r2SCAN meta-GGA run on Sr2SbNO3 [Cmcm, orthorhombic] finished: formation energy = -2.0 eV/atom
SevenNet-0 (machine-learned potential) run on TiTa2Mo6 [P-31m, trigonal] finished: formation energy = -0.2 eV/atom
vdW-DF2 run on Ti4FeRh [P4/mmm] (remark: doubtful: it includes the strain energy of another functional's geometry) finished: formation energy = -0.4 eV/atom
r2SCAN meta-GGA run on Sr2Ru3O8 [C2/m, monoclinic] finished: formation energy = -1.8 eV/atom
r2SCAN meta-GGA run on Rh4NiIn5 [P4/mmm] finished: formation energy = -0.4 eV/atom
HSE06+D3(BJ) run on VSe2 [P63/mmc, hexagonal], 2D sheet, 1-layer (remark: doubtful: it includes the strain energy of another functional's geometry) finished: formation energy = -0.7 eV/atom
HSE06 hybrid DFT run on CsVCl6 [C2/m, monoclinic] finished: formation energy = -1.3 eV/atom
HSE06 hybrid DFT run on CaPdIn2 [Cmcm, orthorhombic] (remark: doubtful: it includes the strain energy of another functional's geometry) finished: formation energy = -0.7 eV/atom